Simulation summary

crystal & space group & case & theory & remark & result \\
\hline
a single Rh adatom on W(100) & - & - & GGA-PBEsol & the same calculation in r2SCAN+rVV10 missed its lab check on metal adatoms & adatom adsorption energy, E_ads = E(slab+atom) − E(slab) − E(atom) -7.419 eV \\
amorphous In-Zn mixed oxide with a molar In-to-Zn ratio of 5:1 & - & O atom (bonded to 4 In; 3.58 Å from the defect) at interstitial H (charge -1; as a hydroxyl; nearest metals In at 2.6 Å, In at 3.0 Å, In at 3.0 Å, In at 3.3 Å and In at 3.3 Å) & LAK on r2SCAN geometries & such values missed their lab check; a learned potential made the glass; the structure isn't a minimum in HSE06; it may ionize in a larger cell; metals trap two of the electrons, and in HSE06 such forms are almost never as stable as charge +1; includes a lasting rearrangement of the glass & ¹⁷O NMR quadrupolar coupling parameter C_Q 1.85 MHz \\
(111)-oriented CuO with a clean surface & - & reaction Cu* + 2 HCl(g) + 2 NH3(g) → Cu vacancy holding 2 H + CuCl2(NH3)2(g) at a top Cu atom (originally bonded to 3 O), 1.39 nm² cell & r2SCAN+rVV10 & not checked against measurements; another spin state is close in energy; r2SCAN+rVV10 distorts this crystal's cell & overall reaction energy per removed atom -2.62 eV \\
V at the coincidence interface of Ru(0001) with β-Si3N4(0001) & - & one solute atom per 1.58 nm², matched at 25:3 surface cells, rotated by 30°, Si3N4 strained by 2.6% and 2.6% & RPBE & not checked against measurements; an idealized interface, with no sites tried inside the Si3N4 & E_seg at the most favorable segregation site, relative to a substitutional site in bulk Ru (negative if bound) -0.58 eV \\
beta-gallium sesquioxide & - & Li-Fe pair (Liᵢ–Fe_Ga), in its lowest form at each charge & HSE & not checked against measurements & relaxation volume ΔV_rel of the 0 charge state 9.6 Å³ \\
OH-terminated α-cristobalite SiO₂(101) bearing 4.9 single Si–OH groups per square nanometer & - & Sr atom (in C10H15Sr; bonded to 5 C, and to 4 O of the surface) of reacted Sr(C5Me5)2 (split into C10H15Sr (on O) and C10H16 (with H from the slab, with no bond to the surface)), coverage 0.61 per nm² & r2SCAN on r2SCAN+rVV10 geometries & other products may be lower & Bader effective charge of strontium in the ground state 1.60 e; Sr Bader charge (core-hole state, incl. hole charge) 2.11 e; core-hole-induced increase in the adsorbate's Bader electron count (overestimates CT) 0.15 \\
2H-WSe₂ (P63/mmc) substitutionally doped with osmium to 6.7×10²⁰ cm⁻³ (4.17% of the tungsten sites) & - & bulk layered crystal, periodic array of neutral dopants, at the undoped r2SCAN+rVV10 lattice, site symmetry mm2, no spin-orbit coupling & TASK on r2SCAN+rVV10 geometries & not checked against measurements & shift of the fourth-lowest sublevel of the split conduction band minimum upon doping 0.066 eV; spectral-weight fraction of the fourth-lowest CBM-derived level 14 %; shift on doping of the fifth-lowest level into which the conduction band edge splits 0.292 eV; spectral weight of the fifth-lowest level into which the conduction band edge splits 9 % \\
cubic HfN (hafnium(III) nitride) & Fm3̄m, no. 225 & Inᵢ diffusion & PBEsol on r2SCAN geometries & not checked against measurements & migration energy for three-dimensional diffusion 3.16 eV; transition-state solution energy of In, highest saddle, vs. elemental bulk In 16.22 eV; relative energy of the true interstitial configuration, referenced to the most stable configuration with the atom on a host site 2.94 eV; activation energy for migration as a true interstitial, with no stop on a host atom's site 0.26 eV \\
substitutional Al on Mo sites at the MoSi₂(110)/TaN(0001) interface (tetragonal MoSi₂, Ta-terminated WC-type TaN) & - & one solute atom per 0.71 nm², matched at 4:9 surface cells, rotated by 0.1°, TaN strained by 2.8% and 2.5% & r²SCAN & not checked against measurements; an idealized interface, with no sites tried inside the TaN; the host has moments that may be an artifact; the conductor would break within itself first & ΔE_seg (substitutional site in bulk MoSi₂ → TaN fracture surface, < 0 if bound) -2.74 eV \\
polar orthorhombic (Pca21) HfO2 with S on 1.56% of the anion sites & - & stress-free, Hf32O63S cell, single domain, axis 1 the long one and 3 along the polarization as counted from fluorite & r2SCAN+rVV10 & not checked against measurements & d33 -2.5 pm/V; d31 -2.3 pm/V; d32 -1.9 pm/V; d15 -2.4 pm/V; d24 6.9 pm/V; effective d33,f of a film clamped by its substrate, along c -3.83 pm/V \\
amorphous Ga-Zn mixed oxide with a molar Ga-to-Zn ratio of 1:1 & - & O atom (bonded to 1 Ga and 2 Zn; 3.18 Å from the defect) at interstitial H (charge -1; as a hydroxyl; nearest metals Zn at 2.4 Å, Zn at 2.4 Å, Zn at 2.6 Å, Zn at 2.7 Å and Zn at 3.2 Å) & r²SCAN & such values missed their lab check; a learned potential made the glass; metals trap two of the electrons; includes a lasting rearrangement of the glass & ¹⁷O NMR quadrupolar coupling parameter C_Q 4.95 MHz; electric field gradient asymmetry parameter 0.60 \\
GaN (gallium mononitride) & - & vacancy-In pair (V_N–In_Ga), in its lowest form at each charge & r²SCAN & not checked against measurements & P_min (q = 0), lowest principal value of the elastic dipole tensor P_ij (P > 0 for expansion) 1.3 eV; intermediate principal elastic dipole component, charge 0 (sign convention: positive = expansive) 1.8 eV; largest eigenvalue of the defect force-dipole tensor at charge 0 (positive when the defect expands the lattice) 13.0 eV \\
Si0.5Ge0.5(100), with OH on each dimer's Si and H on its Ge, on alternate sides of the row & - & Si atom (in SiH3; bonded to 3 H, and to Si of the surface) of reacted Si2H6 (split into SiH3 (on Si) and H4OSi (with OH from the slab, with no bond to the surface)), coverage 0.82 per nm² & HSE06 ΔSCF on r2SCAN+rVV10 geometries & not checked against measurements; one random arrangement of the alloy; other products may be lower & ΔE_B(Si 2p3/2) relative to Si coordinated by 3 H and one Si in Si₂H₆ gas -2.06 eV \\
cubic TaN (tantalum(III) nitride) & Fm3̄m, no. 225 & freestanding 1.32-nm-thick (100)-oriented thin film, 6 atomic layers, 300 K, current along [001] & r²SCAN & not checked against measurements & ballistic conductance per width G/W at -0.2 eV relative to the Fermi level 16.2 G₀/nm; ballistic conductance per width G/W at -0.1 eV relative to the Fermi level 16.4 G₀/nm; ballistic conductance per width G/W at +0.1 eV relative to the Fermi level 16.5 G₀/nm; ballistic conductance per width G/W at +0.2 eV relative to the Fermi level 16.6 G₀/nm \\
diffusion of indium atoms through the body-centred cubic molybdenum lattice & - & - & r²SCAN & this method missed its lab check & diffusion barrier of the In_MoV_Mo pair 1.62 eV \\
orthorhombic Si₂CN₄ (silicon carbodiimide nitride) & Aea2, no. 41 & substitutional Ga impurity at the C site, with the pure elements as reservoirs & r2SCAN with HSE06 band edges & not converged with the cell's size; not checked against measurements & formation energy with the Fermi level at midgap 2.60 eV; equilibrium charge state for a mid-gap Fermi level -1 e \\